First-principles data

With r2SCAN meta-GGA, we obtain for hexagonal VB$_{2}$ a density of 5.18 g/cm³, a formation energy ΔE$_{cp}$ relative to the most competing phases of -68 meV/atom, a cohesive energy (E$_{coh}$) of 6.46 eV atom⁻¹ and a D(E$_{F}$) of 0.39 per eV per atom. Measurements on it find a density of 5.05 g/cm³ and a cohesive energy of 6.43 eV per atom (hexagonal, atomization energy from thermochemical data at 298 K).

Calculations on Y$_{6}$B$_{7}$F$_{6}$ (C2/m, no. 12) with r2SCAN+rVV10 yield a density of 4.93 g/cm³, a formation energy ΔE$_{cp}$ relative to the most competing phases of 181 meV/atom, a cohesive energy (E$_{coh}$) of 6.07 eV atom⁻¹ and a D(E$_{F}$) of 0.18 per eV per atom.

With r2SCAN meta-GGA, we obtain for K2CaZrO4 (C2/m) a ΔE$_{f}$ of -2.84 eV atom⁻¹.

Calculations on ScAgGe (P6$_{3}$mc, no. 186) with r2SCAN meta-GGA yield a minimum directional plasma frequency of 1.07 eV, a maximum directional plasma frequency ω$_{p}$,max of 1.61 eV, a √⟨v_F²⟩ of 3.30 10⁵ m/s, a ρλ figure of merit of 87.1 10⁻¹⁶ Ω m², a ρλ along the best axis of 73.8 10⁻¹⁶ Ω m² and a ρλ along the worst axis of 136.5 10⁻¹⁶ Ω m².

Calculations on VO (Pmmn, no. 59) with r2SCAN+rVV10, averaged at 300 K yield a direction-averaged hole mass of 3.53 m_0.

With r2SCAN meta-GGA, we obtain for BaAl$_{5}$ (P6/mmm, no. 191) a ΔE$_{f}$ of -0.16 eV atom⁻¹.

Calculations on PdGeS$_{3}$ (C2/m, no. 12) with r2SCAN+rVV10 yield a CBM effective mass of 0.54 m_0.

Calculations on ullmannite-type BiIrTe with r2SCAN, of the electrons alone, at long wavelengths yield an index of refraction of 4.848 and a Δn of 0.000.

With DFT-LDA, we obtain for TiTc$_{2}$Ga (Fm-3m, no. 225) a net magnetization of 0.00 Bohr magnetons per atom.

With r2SCAN+rVV10, we obtain for Rb$_{3}$AuSn$_{4}$ (Imm2, no. 44) a density of 4.96 g/cm³, a formation energy ΔE$_{cp}$ relative to the most competing phases of 32 meV/atom and a cohesive energy (E$_{coh}$) of 2.84 eV atom⁻¹.

Calculations on Zn$_{2}$SiH$_{2}$F$_{6}$ (Cmce, no. 64) with HSE06+D3 yield a ΔE$_{f}$ of -2.11 eV atom⁻¹.

Calculations on EuAl2O(BO3)2 (R32) with r2SCAN meta-GGA yield an atomic volume of 13.9 Å^3/atom.

With rev-vdW-DF2, we obtain for RbSnF$_{3}$ (R3c, no. 161) a ΔE$_{f}$ of -2.60 eV atom⁻¹.

Calculations on MoTe4I (P-1) with HSE06 hybrid DFT yield a theoretical energy band gap of 0.93 eV.

Calculations on orthorhombic K$_{3}$SbS$_{4}$ with r2SCAN meta-GGA yield a net magnetization of 0.00 Bohr magnetons per atom.

Calculations on Mg6PdPt (P-6m2) with r2SCAN meta-GGA yield a net magnetization of 0.00 Bohr magnetons per atom.

Calculations on CsTaTeO$_{6}$ (P312, no. 149) with r2SCAN meta-GGA yield a high-frequency dielectric constant ε$_{∞}$ (r2SCAN) of 3.13.

Calculations on PdIBr (Pmn2$_{1}$, no. 31) with HSE06+D3 yield a net magnetization of 0.00 Bohr magnetons per atom.

With a learned potential, which relaxed it where DFT didn't, we obtain for La$_{2}$Sn$_{2}$I (P6$_{3}$/mmc, no. 194) a volume V from ML-potential-only geometry optimization of 32.78 Å^3/atom, a ΔE$_{f}$ (MLIP-only relaxation) of -0.863 eV atom⁻¹ and a MLIP hull distance at the MLIP-optimized geometry of 277 meV/atom.

Calculations on Li$_{2}$BC (P6$_{3}$/mmc, no. 194) with r2SCAN+rVV10 yield a net magnetization of 0.00 Bohr magnetons per atom.

With HSE06 hybrid DFT, we obtain for CsTaSe$_{3}$ (Cmc2$_{1}$, no. 36) a theoretical direct band gap of 0.46 eV.

Calculations on YPtSi (Pnma) with r2SCAN+rVV10 yield a net magnetization of 0.00 Bohr magnetons per atom.

With r2SCAN, of the electrons alone, at long wavelengths, we obtain for PaO$_{2}$(IO$_{3}$) (Pna2$_{1}$, no. 33) an index of refraction of 1.987 and a Δn of 0.069.

With r2SCAN, for one domain at 0 K, we obtain for CaGeP$_{2}$S$_{6}$ (Pc, no. 7) a magnitude of the longitudinal piezoelectric coefficient d$_{33}$ along c of 5.7 pC/N.

Calculations on B$_{3}$AsSe$_{6}$ (R-3, no. 148) with r2SCAN meta-GGA yield an atomic volume of 30.3 Å^3/atom.

Calculations on ZrSe3 (P21/m) with a calculation of effective masses (r2SCAN on HSE06+D3's structure, without spin-orbit coupling) yield a smallest principal value of the conduction-band effective mass tensor of 0.12 m_0, a maximum directional electron effective mass of 6.61 m_0, an electron density-of-states effective mass of 1.37 m_0, a vertical energy gap from the conduction band edge to the next band up of 0.45 eV, a minimum energy separation to the next conduction band for states near the CBM of 0.23 eV and a splitting between the spin-up and spin-down conduction band minima of 0.00 eV.

Calculations on Y$_{2}$MgSe$_{4}$ (P2/m, no. 10) with r2SCAN+rVV10 yield a net magnetization of 0.00 Bohr magnetons per atom.

With r2SCAN meta-GGA, we obtain for MgWB$_{4}$ (P6/mmm, no. 191) a solar absorptance of a flat surface of 42 %, a −Re(ε)/Im(ε) at a wavelength of 633 nm of 0.32, a reflectance (633 nm) of 57 % and a light transmittance τ$_{v}$ of a layer of thickness 10 nm under daylight illumination of 35 %.

Calculations on CeThSb2N2 (P4mm) with r2SCAN meta-GGA yield an atomic volume of 23.0 Å^3/atom.

With r2SCAN meta-GGA, we obtain for LiSn$_{2}$ (I4$_{1}$/amd, no. 141) a density of 5.75 g/cm³, a formation energy ΔE$_{cp}$ relative to the most competing phases of 107 meV/atom, a cohesive energy (E$_{coh}$) of 2.81 eV atom⁻¹ and a D(E$_{F}$) of 0.41 per eV per atom.

Calculations on HfZrSn$_{2}$O$_{8}$ (P2, no. 3) with HSE06 hybrid DFT yield a theoretical energy band gap of 4.88 eV.

Calculations on DyCoIn$_{5}$ (P4/mmm, no. 123) with PBEsol, quasi-harmonic to first order yield a DFT-PBEsol average linear TEC in the range 300–1000 K of 15.2 ppm/K, a mean linear thermal expansivity at 300 K calculated with the PBEsol functional of 14.8 ppm/K, a PBEsol Grüneisen parameter γ at 300 K of 1.81 and a PBEsol thermal pressure coefficient at 300 K of 3.43 MPa/K.